Calculated properties

| formula | space group | system | experimental value | theory | remark | ionization energy [eV] |
|---|---|---|---|---|---|---|
| ordered GaTe₀.₅Se₀.₅ | R3m | atomically thin sheet, 2 layers | - | r2SCAN meta-GGA | doubtful | 5.04 |
| BiSi2NbO8 | I-4m2 | (100) surface, 3.4 Å film | - | PBE0@PBE | - | 7.84 |
| GeBiSbTe₄ | - | neutral tellurium-site vacancy (V_Te) (next to 3 Bi) in a sheet, 28-atom cell | - | optB88-vdW | doubtful | 4.93 |
| ordered GaSe₀.₅S₀.₅ | - | atomically thin sheet | - | r2SCAN meta-GGA | - | 6.18 |
| ordered InTe₀.₅Se₀.₅ | - | atomically thin sheet | - | r2SCAN meta-GGA | doubtful | 5.93 |
| Mo3S5Se | Cm | sheet, 1 layer | - | DFT-LDA | doubtful | 6.06 |
| (11-20)-oriented Cd₂ZnS₂Se surface | P3m1 | 4.1 Å film | - | DFT-LDA | - | 6.14 |
| Bi₂Sb₂S₃Te₃ | Cm | atomically thin sheet, 1 layer | - | r²SCAN+rVV10 | doubtful | 5.59 |
| (100)-oriented ferroelectric orthorhombic HfO₂ surface | - | 5.2 Å film | - | r²SCAN+rVV10 | - | 7.72 |
| (010)-oriented In₂AlPAs₂ surface | Imm2 | 12.5 Å film | - | r2SCAN meta-GGA | - | 5.20 |
| Ga2Al3NP4 | Cm | (010) surface, 5.6 Å film | - | HSE06@PBE | - | 6.08 |
| InGa2Al2Sb5 | R3m | (11-20) surface, 6.6 Å film | - | r²SCAN0+D4 | doubtful: the step to a band edge, which was taken from another method's bands, may not hold here | 5.49 |
| CdI2-type MgBr₂ | - | atomically thin sheet, 1 layer | - | PBEsol+D3(BJ) | - | 7.15 |
| (11-20)-oriented HgZnSeTe surface | P3m1 | 4.3 Å film | - | PBE+D3 | - | 5.64 |
| InB₂N₃ | R-3c | atomically thin sheet, 3 layers | - | PBE+D2 | - | 5.41 |
| (001)-oriented cristobalite SiO₂ surface | P4₁2₁2 | 6.9 Å film | SiO2 (amorphous): ionisation energy 9.4 eV | HSE06@PBE | - | 9.26 |
| (110)-oriented ordered Ge₀.₅Si₀.₅O₂ surface | I4₁md | 8.6 Å film | - | DFT (PBE) | - | 8.35 |
| MgCdZn4O6 | Cm | (010) surface, 10.0 Å film | - | vdW-DF-cx | - | 6.40 |
| InAlSb2 | R3m | (11-20) surface, 6.8 Å film | - | DFT (PBEsol) | - | 4.82 |
| (110)-oriented zinc-blende AlAs surface | F-43m | 22.3 Å film | AlAs (F-43m): ionisation energy 6 eV | DFT (PBE) | - | 5.30 |
| (10-10)-oriented WZ InP surface | - | 10.8 Å film | InP (F-43m): ionisation energy 5.85 eV | r2SCAN meta-GGA | - | 5.36 |
| (11-20)-oriented AlBAsSb surface | R3m | 7.8 Å film | - | revPBE | - | 4.89 |
| (100)-oriented theta-Al₂O₃ surface | - | 17.4 Å film | - | DFT (PBEsol) | - | 6.82 |
| (010)-oriented In₂AlP₂Sb surface | Imm2 | 10.7 Å film | - | r²SCAN+D4 | - | 4.81 |